DFT results

1. InAlN2 (Pna2_1): r2SCAN constant-volume specific heat (Cv, 298 K) 0.405 J g⁻¹ K⁻¹
2. Sr2CoN2 (I4/mmm): r2SCAN constant-volume specific heat (Cv, 298 K) 0.408 J g⁻¹ K⁻¹
3. tetragonal SnF2, n-type conduction: r2SCAN + SOC thermoelectric power at 900 K and a carrier density of 1e+18 cm⁻³ -728 μV/K, thermoelectric power at 900 K and a carrier density of 1e+19 cm⁻³ -530 μV/K, thermoelectric power at 900 K and a carrier density of 1e+20 cm⁻³ -335 μV/K, thermoelectric power at 900 K and a carrier density of 1e+21 cm⁻³ -160 μV/K
4. MgHgTe2 (I-42d): r2SCAN + SOC intrinsic carrier concentration at 600 K 6e+14 cm⁻³, intrinsic carrier concentration at 900 K 3.7e+16 cm⁻³
5. In2AsP (P-4m2), n-type conduction: HSE06 + SOC thermoelectric power at 300 K and a carrier density of 1e+18 cm⁻³ -144 μV/K, thermoelectric power at 300 K and a carrier density of 1e+19 cm⁻³ -44 μV/K
6. La4N2S3 (Pnnm), holes: HSE06 + SOC thermoelectric power at 600 K and a carrier density of 1e+18 cm⁻³ 634 μV/K, thermoelectric power at 600 K and a carrier density of 1e+19 cm⁻³ 436 μV/K, thermoelectric power at 600 K and a carrier density of 1e+20 cm⁻³ 239 μV/K, thermoelectric power at 600 K and a carrier density of 1e+21 cm⁻³ 77 μV/K
7. AgHg2BS4 (Pmn2_1): r2SCAN (remark: signs depend on the cell's orientation) SHG coefficient d33 -62.8 pm/V, SHG coefficient d32 22.8 pm/V, SHG coefficient d31 20.5 pm/V
8. BaLaAgTe2S (Cmcm), holes: r2SCAN + SOC thermoelectric power at 900 K and a carrier density of 1e+18 cm⁻³ 664 μV/K, thermoelectric power at 900 K and a carrier density of 1e+19 cm⁻³ 472 μV/K, thermoelectric power at 900 K and a carrier density of 1e+20 cm⁻³ 279 μV/K, thermoelectric power at 900 K and a carrier density of 1e+21 cm⁻³ 116 μV/K
9. Ga5P3Se3 (Pmm2), calculated at 300 K: r2SCAN v_median of heat carriers along the axis of largest κ 1.8 km s⁻¹, median phonon scattering time for heat-carrying modes in the direction of best heat conduction 36 ps
10. ZnGa2Se3S (P1): r2SCAN (remark: signs depend on the cell's orientation) r41 Pockels coefficient 3.14 pm/V, r52 Pockels coefficient 3.11 pm/V, r63 Pockels coefficient 3.07 pm/V, r51 Pockels coefficient -0.42 pm/V, r43 Pockels coefficient 0.40 pm/V, r23 Pockels coefficient 0.35 pm/V
11. CoSb2O4 (P4_2/m), calculated at 600 K: r2SCAN+U percentage ratio of third-order to harmonic forces under classical thermal sampling 23, 4ph percentage of the scattering rate of heat-carrying modes 33, percentage of lattice thermal conductivity from wave-like tunnelling 35
12. Mg2NiO3 (Immm), calculated at 300 K: r2SCAN+U lattice thermal conductivity κL of an individual 100 nm crystallite along the a axis 18 W/m-K, lattice thermal conductivity along the b axis within a single 100 nm grain 14 W/m-K, lattice thermal conductivity κL of an individual 100 nm crystallite along the c axis 12 W/m-K
13. LiCa4B3N6 (Im-3m): HSE06 high-frequency dielectric constant 3.92, refr. index 1.98, Δn 0.000, sub-bandgap reflectance 0.108, clamped-ion polarisability 20.9 Å³ per formula unit
14. CaAg2Te2 (P-3m1): r2SCAN+rVV10 (remark: without LO-TO splitting) top zone-centre optical mode 180 cm^-1
15. CuSnSbSe3 (P2_1/m), holes: HSE06 + SOC thermoelectric power at 900 K and a carrier density of 1e+18 cm⁻³ 80 μV/K, thermoelectric power at 900 K and a carrier density of 1e+19 cm⁻³ 370 μV/K, thermoelectric power at 900 K and a carrier density of 1e+20 cm⁻³ 254 μV/K, thermoelectric power at 900 K and a carrier density of 1e+21 cm⁻³ 98 μV/K
16. Ti2WO6 (C2/m): HSE06 high-frequency dielectric constant 9.03, refr. index 3.00, Δn 0.234, sub-bandgap reflectance 0.251, clamped-ion polarisability 16.7 Å³ per formula unit